First-principles data

When F on O's site in amorphous In-Ga oxide (In:Ga = 2:1) (at an O site originally bonded to In at 2.12 Å, In at 2.15 Å, In at 2.24 Å, In at 2.26 Å) is calculated with HSE (remark: a learned potential made the glass; not checked against measurements; one site in one model; it settled at another place or with other bonds; includes a lasting rearrangement of the glass), the Fermi level, counted upwards from the conduction band minimum, at which the ion takes two electrons and parts into a neutral O vacancy and a distant ion (charge +1) is 1.17 eV.
When the F dopant at the O site of amorphous Ga-Zn-O with cation ratio Ga:Zn = 1:1 (at an O site originally bonded to Ga at 1.83 Å, Zn at 1.97 Å, Zn at 2.07 Å, Zn at 2.31 Å) is calculated with HSE06 (relaxed in HSE06) (remark: a learned potential made the glass; not checked against measurements; one site in one model), the Fermi level, counted upwards from the conduction band minimum, at which the ion takes two electrons and parts into a neutral O vacancy and a distant ion (charge +1) is -0.07 eV.